{"formula": "wurtzite CoO(0001) with 5.7 bridging OH per nm² (a model of cobalt's native oxide) versus methylated amorphous SiO2 (a model of SiOCH), with 2.8 Si-CH3 and 1.4 OH per nm²", "case": "initial uptake of bis(ethylcyclopentadienyl)ruthenium after the inhibitor acetylacetone (enol) (100 Pa; a layer with a one-molecule gap in each cell wherever it stays), precursor at 10 Pa", "xc": "transition-state theory on HSE06-D3(BJ)//r2SCAN+rVV10 (no better than guessing on published processes)", "remark": "r2SCAN+rVV10 missed its lab check on sticking probabilities; first steps on ideal surfaces, not a film's selectivity; one patch of a glass that a learned potential made; the slab may have a lower form; this approach missed its lab check on selectivity; uptake on SiOCH may be too high; uptake on oxidised Co is rough", "log10 of the uptake rate on oxidised Co over that on SiOCH at 250 °C": 6.3, "log10 of the uptake rate on oxidised Co over that on SiOCH at 350 °C": 5.1}
{"formula": "Ga,Ta co-doped antipolar orthorhombic Pbca Hf0.5Zr0.5O2 with 3.12% Ga and 3.12% Ta on the cation sites", "case": "σ = 0, single SQS configuration, Hf15Zr15GaTaO64", "xc": "HSE06 on r2SCAN+rVV10 geometries", "remark": "not checked against measurements", "calculated bandgap (counting any defect levels) [eV]": 5.29}
{"formula": "CoAl", "sg": "Pm-3m", "case": "free-standing 0.96 nm diameter [100] nanowire, 18 atoms/cell, cell formula Al9Co9", "xc": "RPBE on rescaled PBEsol geometries", "remark": "this method missed its lab check on elements' work functions", "WF [eV]": 4.20}
{"formula": "reaction MoH(Cp)* → MoH* + (Cp)* on Mo(111)", "xc": "harmonic transition-state theory on r2SCAN+rVV10//rev-vdW-DF2", "remark": "the same calculation in rev-vdW-DF2 missed its lab check on barriers", "log10(kf/s⁻¹) at 200 °C": 2.5, "log10(kf/s⁻¹) at 300 °C": 4.2, "log10(kf/s⁻¹) at 400 °C": 5.4, "log10 kb (s⁻¹ per site, unit coverages) at 300 °C": 7.1}
{"formula": "CoSi2", "sg": "Fm-3m", "case": "free-standing 0.71 nm thick (100) film, 5 atomic layers, Si-terminated on both sides, ordered N adlayer of 7.1 atoms/nm² on the top surface", "xc": "r²SCAN", "relaxed interlayer distance between layers 1 and 2 from the top [Å]": 1.142, "relaxed interlayer distance between layers 2 and 3 from the top [Å]": 1.418, "relaxed interlayer distance between layers 3 and 4 from the top [Å]": 1.295}
{"formula": "dissociation of adsorbed AlH(CH3)Br into adsorbed AlHBr and CH3 on the Al-terminated Al3Ta(110) surface", "xc": "harmonic transition-state theory on r2SCAN+rVV10//rev-vdW-DF2", "remark": "the same calculation in rev-vdW-DF2 missed its lab check on barriers", "log10(kf/s⁻¹) at 200 °C": 5.3, "log10(kf/s⁻¹) at 300 °C": 6.8, "log10(kf/s⁻¹) at 400 °C": 7.9, "log10 kb (s⁻¹ per site, unit coverages) at 300 °C": 13.1, "log10 of the reactive uptake coefficient per gas-surface collision at T = 300 °C": 0.0}
{"formula": "α-cristobalite SiO2(101) with 4.9 single silanols per nm²", "case": "etch step (*O)2SiF2 + CH3F(g) → (*O)SiF3 + *OCH3 (CH3F breaking the Si-O back bond; once the site has reacted with 1 HF), 1.63 nm² cell", "xc": "HSE06-D3(BJ)//r2SCAN+rVV10", "remark": "not checked against measurements", "adsorption energy of the pre-reaction complex (negative if exothermic) [eV]": -0.42, "energy of reaction (infinitely separated reactants to product) [eV]": -0.20}
{"formula": "the gas-phase dissociation SnCl3(O2CH) → SnCl3 + O2CH", "xc": "r2SCAN-D4//ωB97X-D3(BJ)", "remark": "not checked against measurements", "bond cleavage energy at 0 K [eV]": 3.28}